Formula; Symmetry; System; Method; Mean lattice thermal conductivity at 300 K by the Boltzmann equation in a learned potential [W/(m K)]; Lattice thermal conductivity in its best direction at 300 K by the Boltzmann equation in a learned potential [W/(m K)]; Lattice thermal conductivity in its worst direction at 300 K by the Boltzmann equation in a learned potential [W/(m K)]; Ratio of the best direction's lattice thermal conductivity to the worst's at 300 K by the Boltzmann equation in a learned potential; Mean lattice thermal conductivity with one isotope of each element at 300 K by the Boltzmann equation in a learned potential [W/(m K)]; Mean width of the phonons, as a share of their frequency, at 300 K by the Boltzmann equation in a learned potential [%]
BaHg2As2; #141; temperature: 300; Boltzmann equation in PET-MAD, on a structure that the potential relaxed and DFT didn't; 1.82; 2.22; 1.01; 2.20; 1.84; 2.16
NiSiO3; #148; temperature: 300, grain: 20; Boltzmann equation in PET-OMat, on a structure that the potential relaxed and DFT didn't; 19.00; 19.59; 17.83; 1.10; 19.42; 1.06